{"formula": "single Fe atom adsorbed at a close-packed step of Ag(100)", "xc": "r²SCAN+rVV10", "remark": "this method missed its lab check on barriers; the adatom is metastable, as it's lower once it enters or rearranges the surface", "Ea for hopping on the upper terrace [eV]": 0.591, "hopping activation energy along the base of the step [eV]": 0.375, "energy barrier for an adatom at the upper step edge to hop down to the lower terrace [eV]": 0.842, "Schwoebel barrier for hopping over the step edge (descent saddle less terrace saddle) [eV]": 0.324, "step-down diffusion barrier via atomic exchange, relative to the upper-edge site [eV]": 0.289, "excess energy of the exchange-descent transition state over the terrace-diffusion transition state [eV]": -0.230}
{"formula": "one adsorbed iridium atom at a step with a triangular microfacet (B type) on the (111) surface of palladium", "xc": "r²SCAN+rVV10", "remark": "this method missed its lab check on barriers; the adatom is metastable, as it's lower once it enters or rearranges the surface; the slab's magnetism may be an artefact", "Ea for hopping on the upper terrace [eV]": 0.089, "hopping activation energy along the base of the step [eV]": 0.642, "energy barrier for an adatom at the upper step edge to hop down to the lower terrace [eV]": 0.595, "Schwoebel barrier for hopping over the step edge (descent saddle less terrace saddle) [eV]": 0.590, "step-down diffusion barrier via atomic exchange, relative to the upper-edge site [eV]": 0.017, "excess energy of the exchange-descent transition state over the terrace-diffusion transition state [eV]": 0.011}